First-principles data

SiC (F-43m), tensile loading in the [210] direction, uniaxial stress state by DFT (r2SCAN) => length of the most stretched Si–C bond at 27.5% tensile strain 2.178 Å, length of the most stretched Si–C bond at 30% tensile strain 2.208 Å, length of the most stretched Si–C bond at 32.5% tensile strain 2.238 Å, length of the most stretched Si–C bond at 35% tensile strain 2.270 Å